formula; system; functional; remark; ΔE_seg(Dy) relative to the middle of the film, < 0 if favorable [eV per Dy]
freestanding ZrO₂ membrane with (001) faces and 6 cation layers, derived from the polar oIII polymorph (Pca2_1); c polar, 53 Å² 1×2 cell, 2 × (OH⁻ on the P+ surface, H⁺ on the P− surface), 2 Dy replacing Zr in the outermost cation layer at P+, 1 oxygen vacancy per cell; r²SCAN+rVV10; "this method missed its lab check; includes a lasting rearrangement of the host; the doped film is only metastable with the dopants in the middle; includes a rearrangement of a face with the dopants in the middle"; -0.137